First-principles data

When a NbScP(010) slab (space group Pnma, No. 62) (3.5 Å film) is calculated with DFT-r2SCAN, the D(E) averaged from about 0.2 eV below to about 0.2 eV above E_F is 0.804 states/eV per atom.
When MgSr4Ba5 (space group P4/mmm, No. 123) is calculated with r²SCAN+SOC, the D(E) averaged from about 0.2 eV below to about 0.2 eV above E_F is 1.283 states/eV per atom.
We ran r²SCAN+SOC on a SnZn2AuSr(100) slab (space group I4mm, No. 107) (4.4 Å film) and found that its D(E) averaged from about 0.2 eV below to about 0.2 eV above E_F is 0.324 states/eV per atom.
When an Al4PtSi(10-10) slab (space group R-3m, No. 166) (4.9 Å film) is calculated with DFT-HSE06, the D(E) averaged from about 0.2 eV below to about 0.2 eV above E_F is 0.144 states/eV per atom.
When a Hg2Rb4O(110) slab (space group C2/m, No. 12) (8.2 Å film) is calculated with HISS, the D(E) averaged from about 0.2 eV below to about 0.2 eV above E_F is 0.433 states/eV per atom.
We ran DFT (LDA) on a (100) film of SrMg2Ag4 (about 11 Å thick (on the ordered crystal's own axes), with Pd for the outermost Ag) (remark: doubtful) and found that its D(E) averaged from about 0.2 eV below to about 0.2 eV above E_F is 0.349 states/eV per atom.
We ran DFT-r2SCAN on the (110) surface of La6Co2N (space group C2/m) (7.5 Å film) and found that its D(E) averaged from about 0.2 eV below to about 0.2 eV above E_F is 0.965 states/eV per atom.
When an In3Pt2(10-10) slab (space group P-3m1, No. 164) (3.9 Å film) is calculated with DFT (LDA), the D(E) averaged from about 0.2 eV below to about 0.2 eV above E_F is 0.693 states/eV per atom.
When an InPd2Th2(100) slab (space group P4/mbm, No. 127) (15.6 Å film) is calculated with BEEF-vdW, the D(E) averaged from about 0.2 eV below to about 0.2 eV above E_F is 0.881 states/eV per atom.
We ran r²SCAN+rVV10 on a Sn2Mg2Ba(100) slab (space group P4/nmm, No. 129) (7.3 Å film) and found that its D(E) averaged from about 0.2 eV below to about 0.2 eV above E_F is 0.362 states/eV per atom.
When a Ga6RhSr2(10-10) slab (space group P-3m1, No. 164) (20.8 Å film) is calculated with DFT-r2SCAN, the D(E) averaged from about 0.2 eV below to about 0.2 eV above E_F is 0.382 states/eV per atom.
When a (110)-oriented slab of CdO (about 11 Å thick) is calculated with DFT (LDA), the D(E) averaged from about 0.2 eV below to about 0.2 eV above E_F is 0.119 states/eV per atom.
When SrMgAu2Ge2 (space group P-3m1) is calculated with DFT-HSE06, the D(E) averaged from about 0.2 eV below to about 0.2 eV above E_F is 0.308 states/eV per atom.
When a Pt2Fe(11-20) slab (space group P63/mmc, No. 194) (8.6 Å film) is calculated with DFT-r2SCAN, the D(E) averaged from about 0.2 eV below to about 0.2 eV above E_F is 0.695 states/eV per atom and the largest local magnetic moment (spin contribution) is 3.523 Bohr magnetons.
When a (100)-oriented slab of InAgCa2 (about 10 Å thick ({110} on the underlying cubic axes), with Ba for the outermost Ca) is calculated with DFT-HSE06, the D(E) averaged from about 0.2 eV below to about 0.2 eV above E_F is 0.547 states/eV per atom.
We ran DFT-PBEsol on the (100) surface of HfAu5 (space group Cmmm) (13.0 Å film) (remark: doubtful) and found that its D(E) averaged from about 0.2 eV below to about 0.2 eV above E_F is 0.477 states/eV per atom.
When a (110)-oriented slab of PtNb8 (about 14 Å thick, with Ta for the outermost Nb) is calculated with DFT-PBEsol, the D(E) averaged from about 0.2 eV below to about 0.2 eV above E_F is 0.948 states/eV per atom.
When the (100) surface of Sc3NiZn2 (space group Cmmm) (11.6 Å film) is calculated with N12, the D(E) averaged from about 0.2 eV below to about 0.2 eV above E_F is 0.861 states/eV per atom.
When an AlMn(101) slab (space group P4/mmm, No. 123) (12.8 Å film) is calculated with mBEEF, the D(E) averaged from about 0.2 eV below to about 0.2 eV above E_F is 0.578 states/eV per atom, the spin polarization near the Fermi level is -39.36 % and the largest local magnetic moment (spin contribution) is 3.420 Bohr magnetons.
We ran HSEsol on a (100)-oriented slab of Ga2AuPdCa (about 8 Å thick (on the ordered crystal's own axes), with Ag for the outermost Au) and found that its D(E) averaged from about 0.2 eV below to about 0.2 eV above E_F is 0.506 states/eV per atom.
We ran DFT-PBEsol on a ZnAu3Y4(110) slab (space group P4/mmm, No. 123) (7.5 Å film) (remark: doubtful) and found that its D(E) averaged from about 0.2 eV below to about 0.2 eV above E_F is 0.876 states/eV per atom.
When NiPrGe2 (space group Cmcm, No. 63) is calculated with DFT-PBEsol (remark: doubtful), the D(E) averaged from about 0.2 eV below to about 0.2 eV above E_F is 2.915 states/eV per atom.
We ran vdW-DF-cx on a Pt4La3Ge2(010) slab (space group C2/m, No. 12) (4.3 Å film) and found that its D(E) averaged from about 0.2 eV below to about 0.2 eV above E_F is 0.672 states/eV per atom.
We ran DFT-HSE06 on Mg2Ca6N (space group Fm-3m, No. 225) and found that its D(E) averaged from about 0.2 eV below to about 0.2 eV above E_F is 0.671 states/eV per atom.